Simulation summary

With RPBE//r²SCAN+rVV10, we obtain for the reaction O(g) → O(surface) on O-covered Al(111) at a coverage of 7.3 O atoms/nm², starting from the clean surface (0.83 nm² cell) (remark: r2SCAN+rVV10 missed its lab check) an average ΔE of reaction over the coverage range from zero to the present coverage of -7.01 eV.
With r²SCAN+rVV10, we obtain for the reaction H(surface) + HBr(g) → Br(surface) + H2(g) on Br-exchanged Si(110):H (one H per top Si atom) with 9.6 H per nm² converted to Br (1.25 nm² cell) (remark: this method missed its lab check on metals; a rebuilt layer, which a real surface needn't reach) an average ΔE of reaction over the coverage range from zero to the present coverage of -0.64 eV and a coverage-averaged reaction energy, 7.2 nm⁻² → this coverage of -0.40 eV.
With r²SCAN+rVV10, we obtain for the reaction H2S(g) → S(surface) + H2(g) on initially bare Cu(111), after adsorbing 6.1 S per nm² (0.66 nm² cell) (remark: this method missed its lab check) an average ΔE of reaction over the coverage range from zero to the present coverage of -1.38 eV.
With HSE06//r²SCAN+rVV10, we obtain for the reaction N(surface) + 3 HCl(g) → 3 Cl(surface) + NH3(g) on rearranged clean β-Si3N4(0001) following N → 3 Cl substitution at 4.0 sites/nm² (1.50 nm² cell) (remark: not checked against measurements; a rebuilt layer, which a real surface needn't reach; its edge-sharing tetrahedra may be unusually reactive) an average ΔE of reaction over the coverage range from zero to the present coverage of -3.31 eV and a coverage-averaged reaction energy, 2.7 nm⁻² → this coverage of -0.03 eV.
With HSE06//r²SCAN+rVV10, we obtain for the reaction Cl(g) → Cl(surface) on Cl-covered InP(110) at a coverage of 1.4 Cl atoms/nm², starting from the clean surface (1.47 nm² cell) (remark: r2SCAN+rVV10 missed its lab check on metals) an average ΔE of reaction over the coverage range from zero to the present coverage of -2.79 eV.
Calculations on the reaction HCl(g) → HCl(surface, split or whole) on HfO2 (001) facet (monoclinic, aminated, bridging NH2 density 3.8 nm⁻², bridging OH density 3.8 nm⁻²) after an areal HCl uptake of 5.7 nm⁻² (1.05 nm² cell) with RPBE//r²SCAN+rVV10 (remark: not checked against measurements; a rebuilt layer, which a real surface needn't reach; the starting surface has a lower form) yield an average ΔE of reaction over the coverage range from zero to the present coverage of -0.77 eV and a coverage-averaged reaction energy, 3.8 nm⁻² → this coverage of -0.20 eV.
Calculations on the reaction HF(g) → F(surface) + 1/2 H2(g) on initially bare AlN(10-10), after adsorbing 13.0 F per nm² (0.93 nm² cell) with HSE06//r²SCAN+rVV10 (remark: not checked against measurements; a rebuilt layer, which a real surface needn't reach; not fully relaxed) yield an average ΔE of reaction over the coverage range from zero to the present coverage of -1.03 eV.
With rev-vdW-DF2//r²SCAN+rVV10, we obtain for the reaction OH(surface) + 1/2 Br2(g) → Br(surface) + 1/2 O2(g) + 1/2 H2(g) on hydroxylated wurtzite ZnO(0001) (5.6 bridging OH nm⁻²) after Br substitution of 3.7 OH nm⁻² (1.08 nm² cell) (remark: not checked against measurements; the polar slab has an unscreened field) an average ΔE of reaction over the coverage range from zero to the present coverage of 0.75 eV.
Calculations on the reaction O(surface) + F2(g) → 2 F(surface) + 1/2 O2(g) on rearranged fluorinated m-ZrO2(-111) with surface F, after 4.5 O/nm² are each replaced by 2 F (1.33 nm² cell) with rev-vdW-DF2//r²SCAN+rVV10 (remark: not checked against measurements; a rebuilt layer, which a real surface needn't reach) yield an average ΔE of reaction over the coverage range from zero to the present coverage of -4.11 eV.
Calculations on the reaction HF(g) → HF(surface, split or whole) on fluorinated bixbyite In2O3(111), with 3.4 bridging F per nm², after adsorbing 2.3 HF per nm² (1.78 nm² cell) with HSE06//r²SCAN+rVV10 (remark: not checked against measurements; a rebuilt layer, which a real surface needn't reach) yield an average ΔE of reaction over the coverage range from zero to the present coverage of -1.08 eV and a coverage-averaged reaction energy, 1.1 nm⁻² → this coverage of -1.17 eV.
With RPBE//r²SCAN+rVV10, we obtain for the reaction HF(g) → HF(surface, split or whole) on restructured amorphous Al2O3 surface bearing OH groups following uptake of 0.9 HF per nm² (1.11 nm² cell) (remark: not checked against measurements; a rebuilt layer, which a real surface needn't reach; one patch of a glass that a learned potential made) an average ΔE of reaction over the coverage range from zero to the present coverage of -1.40 eV.
With rev-vdW-DF2//r²SCAN+rVV10, we obtain for the reaction OH(surface) + 1/2 F2(g) → F(surface) + 1/2 O2(g) + 1/2 H2(g) on Si0.5Ge0.5(100), with OH on each dimer's Si and H on its Ge, on alternate sides of the row, after replacing 2.4 OH per nm² by F (1.23 nm² cell) (remark: r2SCAN+rVV10 missed its lab check on metals; one random arrangement of the alloy) an average ΔE of reaction over the coverage range from zero to the present coverage of -0.67 eV.